DFT results

Formula & Space group & Case & Method & Remark & Principal ¹³C hyperfine coupling constant of smallest magnitude [MHz] & Principal ¹³C hyperfine coupling constant of intermediate magnitude [MHz] & Principal ¹³C hyperfine coupling constant of largest magnitude [MHz] & Core-polarization contribution to the ¹³C isotropic hyperfine coupling constant [MHz] \\
\hline
cubic carbon (C) & Fd-3m, #227 & oxygen–vacancy defect pair (O_C–V_C), charge -2, spin 1, about Cs symmetry, nucleus: C with 3 C at 1.49 to 1.50 Å, with the most spin & HSE06 & - & 110 & 110 & 199 & -33.3 \\
4H-carborundum & - & oxygen–oxygen defect pair (O_C–O_i), 4H polytype, charge +1, spin 1/2, on the hexagonal site of C, about Cs symmetry, nucleus: C with 4 Si at 1.87 to 1.89 Å, 1.89 Å from the atom with the most spin & HSE06 & this charge is never the stable one & 29.6 & 30.2 & 46.4 & -4.29 \\